DFT results

Q: What does ωB97M-V//ωB97X-D3(BJ) give for gaseous SnH3(SiMe3) (name: trihydrido(trimethylsilyl)tin)?
A: The energy change of the cation on relaxation from the neutral geometry is -0.90 eV.

Task: estimate the ωB97M-V//ωB97X-D3(BJ) result for gaseous Al(NEtMe)3 (name: tris(ethylmethylamido)aluminium).
Answer: energy change of the cation on relaxation from the neutral geometry -0.45 eV

Task: estimate the ωB97M-V//ωB97X-D3(BJ) result for gaseous MoOCl(OH) (name: chloro(hydroxo)oxomolybdenum).
Answer: energy change of the cation on relaxation from the neutral geometry -0.39 eV and anion energy change on optimisation from the neutral molecule's geometry -0.19 eV

Task: estimate the ωB97M-V//ωB97X-D3(BJ) result for gaseous Hf(NH2)(NMe2)3 (name: amidotris(dimethylamido)hafnium).
Answer: energy change of the cation on relaxation from the neutral geometry -0.66 eV

Task: estimate the ωB97M-V//ωB97X-D3(BJ) result for gaseous n-C5H12 (name: pentane).
Answer: energy change of the cation on relaxation from the neutral geometry -0.92 eV

Q: What does ωB97M-V//ωB97X-D3(BJ) give for gaseous NHF (name: fluorohydridonitrogen) (remark: a ground state's spin is unsure)?
A: The energy change of the cation on relaxation from the neutral geometry is -0.42 eV.

Q: What does ωB97M-V//ωB97X-D3(BJ) give for gaseous Ag(PH3) (name: (phosphine)silver)?
A: The energy change of the cation on relaxation from the neutral geometry is -0.10 eV and the anion total energy change from the neutral's equilibrium geometry to its own (a weakly bound complex of fragments) is -0.61 eV.

Q: What does ωB97M-V//ωB97X-D3(BJ) give for gaseous Bi(NH2) (name: amidobismuth)?
A: The energy change of the cation on relaxation from the neutral geometry is -0.30 eV and the anion energy change on optimisation from the neutral molecule's geometry is -0.05 eV.

Task: estimate the ωB97M-V//ωB97X-D3(BJ) result for gaseous IrHCl (name: chlorohydridoiridium).
Answer: energy change of the cation on relaxation from the neutral geometry -0.14 eV

Task: estimate the ωB97M-V//ωB97X-D3(BJ) result for gaseous GeCl2(NCMe) (name: (acetonitrile)dichlorogermanium).
Answer: energy change of the cation on relaxation from the neutral geometry -0.82 eV

Q: What does ωB97M-V//ωB97X-D3(BJ) give for gaseous P2H4 (name: diphosphane)?
A: The energy change of the cation on relaxation from the neutral geometry is -0.91 eV.

Q: What does ωB97M-V//ωB97X-D3(BJ) give for gaseous ZnHCl (name: chlorohydridozinc)?
A: The energy change of the cation on relaxation from the neutral geometry is -0.20 eV.